DFT results

2H-WS₂ (P63/mmc) with 6.25% of the S atoms replaced by F (2.3×10²¹ cm⁻³) (bulk layered crystal, periodic array of neutral dopants, at the undoped r2SCAN+rVV10 lattice, site symmetry m, no spin-orbit coupling) was studied in TASK on r2SCAN+rVV10 geometries (remark: not checked against measurements; another form is close in energy, and other methods may prefer it), where its energy of the conduction valley at 0.25 of the way from K to H relative to the band edge in the undoped host equals 0.023 eV.
Te-doped 2H-WSe₂ (P63/mmc) with 1% of Se sites substituted (3.2×10²⁰ cm⁻³) (bulk layered crystal, periodic array of neutral dopants, at the undoped r2SCAN+rVV10 lattice, no spin-orbit coupling) was studied in TASK on r2SCAN+rVV10 geometries (remark: not checked against measurements), where its energy of the conduction valley at 0.25 of the way from K to H relative to the band edge in the undoped host equals 0.186 eV, its doping-induced change in the energy of the conduction valley at 0.25 of the way along K→H relative to the CBM equals 0.006 eV, its E_VBM − Ev(K) in the undoped host equals 0.222 eV and its change on doping of the energy by which the K valence valley sits below EV equals -0.005 eV.
Within HSE06 on r2SCAN+rVV10 geometries, 2H-WSe2 (P63/mmc) with V on 12.5% of the W sites (2.0×10²¹ cm⁻³) (bulk layered crystal, periodic array of neutral dopants, at the undoped r2SCAN+rVV10 lattice, no spin-orbit coupling) (remark: not checked against measurements) is found to have an energy of the conduction valley at 0.25 of the way from K to H relative to the band edge in the undoped host of 0.259 eV and an E_VBM − Ev(K) in the undoped host of 0.192 eV.
Within TASK on r2SCAN+rVV10 geometries, V-doped 2H-MoSe₂ (P63/mmc) with 4.17% of Mo sites substituted (6.7×10²⁰ cm⁻³) (bulk layered crystal, periodic array of neutral dopants, at the undoped r2SCAN+rVV10 lattice, no spin-orbit coupling) (remark: not checked against measurements) is found to have an energy of the conduction valley at 0.25 of the way from K to H relative to the band edge in the undoped host of 0.032 eV, a doping-induced change in the energy of the conduction valley at 0.25 of the way along K→H relative to the CBM of -0.016 eV, an E_VBM − Ev(K) in the undoped host of 0.330 eV and a change on doping of the energy by which the K valence valley sits below EV of -0.069 eV.
Within TASK on r2SCAN+rVV10 geometries, Cl-doped 2H-WSe₂ (P63/mmc) with 1% of Se sites substituted (3.2×10²⁰ cm⁻³) (bulk layered crystal, periodic array of neutral dopants, at the undoped r2SCAN+rVV10 lattice, no spin-orbit coupling) (remark: not checked against measurements) is found to have an energy of the conduction valley at 0.25 of the way from K to H relative to the band edge in the undoped host of 0.186 eV, a doping-induced change in the energy of the conduction valley at 0.25 of the way along K→H relative to the CBM of -0.005 eV, an E_VBM − Ev(K) in the undoped host of 0.222 eV and a change on doping of the energy by which the K valence valley sits below EV of -0.005 eV.